DFT results

Q: What does RPBE//r2SCAN+rVV10 give for the etch step (*Ge)2(*SiCl)SiCl + Cl(g) → (*Ge)2SiCl2 + *SiCl• (Cl• breaking the Si-Si dimer bond; Ge in place of two of the site's Si neighbours) on Si(100)(2×1)-Cl, one Cl atop each dimer atom (1.18 nm² slab cell) (remark: r2SCAN+rVV10 missed its lab check on barriers; a structure isn't fully relaxed; its electronic state is in doubt; other bonds change too; semilocal DFT tends to lower or remove radicals' barriers; the etchant has already bound at the start; the path was followed in a higher electronic state; the saddle may be that of another motion)?
A: The activation energy from an intermediate is 0.22 eV.

Task: estimate the PBE0-D3(BJ) on r2SCAN+rVV10 geometries result for the reaction Ta-N + H2 → Ta-H + H-N of one molecule with one Ta-N bond in non-crystalline Ta3N5 (one 2.2 Å bond screened for low saddle-point and product energies, nearest neighbours 6 N for the attacked Ta and 3 Ta for the leaving N, whose remaining bonds lie 94° and 172° from this one) (remark: the same calculation in r2SCAN+rVV10 missed its lab check on reaction energies; a learned potential made the glass; other bonds change too; the search is unsure in glasses with a metal; the attacked bond doesn't fully break).
Answer: ΔE_r with respect to the isolated gas molecule and the empty glass host (exothermic if < 0) -0.61 eV

Q: What does DD-r2SCAN give for a Sb dopant on a La site (Sb_La) in hexagonal La2O3 (net spin moment: 0 μB for charge +2, 1 μB for charge +1, metastable defect configuration for charge +1) (remark: one charge is never the lowest (negative U); the host also self-traps holes; such values missed their lab check)?
A: The vertical emission energy for recombination of a valence band hole with the defect in charge state +1 is 1.20 eV and the Franck-Condon photoionization energy for hole release from charge +2 is 5.58 eV.

Task: estimate the optB88-vdW//rev-vdW-DF2 result for the reaction CCHCC(O)CH2CH2CC* → CH2C(O)CCHC* + CH2CC* on Ir(100) (remark: not checked against measurements).
Answer: ΔE of reaction with adsorbates at infinite separation -0.17 eV

Task: estimate the optB86b-vdW result for a van der Waals heterostructure of monolayer HfSe2 on polar monolayer In2Te3 (α-In2Se3 structure) (2×2 overlayer on a (√3×√3)R30° polar substrate strained to fit, tetrahedral side up, substrate P↑ (toward HfSe2)) (remark: not checked against measurements; rough, as the gap is nearly or fully closed).
Answer: VB edge position relative to E_vac on the upper side -5.151 eV and conduction band minimum relative to the top vacuum level -5.153 eV

Q: What does LAK on r2SCAN geometries give for an In atom (neighbours O at 2.16, 2.20, 2.21, 2.24, 2.32 and 2.34 Å; nearest metal Ga at 3.06 Å; 2.68 Å from the defect) at an O vacancy with one H 3.7 Å away (charge 0; as H on metal; the missing O was bonded to 1 In and 2 Ga; the metals nearest to the vacant site are In at 1.7 Å, Ga at 1.8 Å, In at 2.7 Å, Ga at 2.8 Å and Ga at 3.2 Å) in non-crystalline In–Ga–Zn oxide with [In]:[Ga]:[Zn] = 1:2:1 (remark: a learned potential made the glass; it may ionize in a larger cell; this form is never the stable one in HSE06)?
A: The s-projected atomic spin population (PAW sphere) is 0.004 electrons, the spin-up minus spin-down p occupancy of the atom's PAW sphere is -0.001 electrons and the local d spin magnetization in the PAW sphere is 0.000 electrons.

Q: What does rev-vdW-DF2 give for an adlayer of atomic C on Al-terminated D023-ZrAl3(110) (1.47 nm² cell) (remark: not checked against measurements; the surface itself rearranges; at best metastable in rev-vdW-DF2; lies above a mixture of thinner and denser layers in rev-vdW-DF2; may be far too high, as forms that rebuild the surface were set aside)?
A: The average formation energy per adsorbate at a coverage of 8.2 nm⁻², relative to gas-phase CH4 and H2 is 1.88 eV.

Task: estimate the optB86b-vdW on r2SCAN geometries result for Ge migration by the vacancy mechanism in Ti2CN in I41/amd (an ordered alloy, on Ti's site, paired with a vacancy of Ti) (remark: not checked against measurements).
Answer: solute–vacancy binding enthalpy at 0 K (positive when the pair is bound) 0.25 eV

Q: What does r2SCAN-D4/SMD//B3LYP-D4 give for HF2⁻-mediated Si–O bond scission in aqueous SiF3-OAl(OH)2(H2O) (a molecular model of aluminum silicate) (3 additional explicit water molecules, 1 M etchant, associative mechanism) (remark: this method missed its lab check; includes the metal's uptake of water; the metal may hold too few waters; forms with a further bridge, which can be much lower, were left out)?
A: The G_rel of the 4th TS (Si–O bond-breaking step, 25 °C, separated reactants as reference) is -20.0 kJ/mol and the ΔG(separated reactants → product complex) at 25 °C is -35.5 kJ/mol.

Q: What does ωB97X-D3(BJ) give for the gas-phase protolysis SiH(CH3)3 + CH3C(O)OH → Si(CH3)3(OC(CH3)(O)) + H2?
A: The Δ_rS(298 K, 1 bar) is -44.9 J/(mol K) and the reaction zero-point energy change ΔE_ZPE is -19.9 kJ/mol.

Task: estimate the r2SCAN+rVV10 result for a surface O atom (bonded to 2 Hf, and to Mo of the adsorbate; 0.3 Å below the adsorbate-free surface's top heavy atom) beside intact adsorbed MoO2Cl2 on hydroxylated (001) surface of monoclinic HfO2 with 7.6 bridging OH groups per nm² (θ = 0.95 nm⁻²).
Answer: internuclear distance of the oxygen-hafnium bond 2.11 Å and r(O_surf–Mo_ads) 1.92 Å

Task: estimate the r2SCAN + Landauer transport result for a symmetric Σ9 (221)[1-10] tilt boundary with Co-for-Al substitution in RuAl (CsCl prototype) (solute concentration per unit boundary area: 3.75 nm⁻²) (remark: this method missed its lab check on pure metals' clean boundaries; what a magnetic solute adds depends strongly on the functional; may not be converged).
Answer: added area-specific resistance vs. the undoped boundary 0.367 fΩ m², RA 1.22 fΩ m², mean electron reflectivity 62.6 % and Landauer conductance per unit cross-sectional area 0.5145 ×10¹⁵ S/m²